Computed values

Crystal	System	Theory	Remark	net atomic charge of copper in the Hirshfeld scheme [e]	Least positive Hirshfeld charge on one N,N'-dimethylacetamidinato ligand [e]	Most positive Hirshfeld charge on one N,N'-dimethylacetamidinato ligand [e]	net Hirshfeld spin population at the Cu site	Lowest Hirshfeld spin population on one N,N'-dimethylacetamidinato ligand	Highest Hirshfeld spin population on one N,N'-dimethylacetamidinato ligand
gaseous Cu(Me-amd)2⁺	triplet, cation of: bis(N,N'-dimethylacetamidinato)copper	ωB97X-D3(BJ)	a ground state's spin is unsure	0.61	-0.08	0.47	0.60	0.33	1.06